Formula	System	Theory	Remark	Result
gas-phase reaction CH3C(CH3)NCCH → CH3C(CH2)NCCH + H	-	optB88-vdW//PBE0-D3(BJ)	-	molar enthalpy of reaction at 298 K 341.7 kJ mol⁻¹
ZrO2(-111) (monoclinic, hydroxylated, bridging OH at 4.5 nm⁻²)	N atom (in C11H24HfN3; bonded to 2 C and Hf; N-C 1.43 to 1.44 Å, N-Hf 2.10 Å) of reacted HfCp(NMe2)3 (turned into C11H24HfN3 (with H from the slab, on O)), adsorption density 0.75 nm⁻²	r2SCAN ΔSCF on r2SCAN+rVV10 geometries	its lab check passed, but had no case like this; other products may be lower	N 1s core ionization energy (relative to the vacuum level of the surface with no adsorbate, calibrated using one experimental peak) 402.02 eV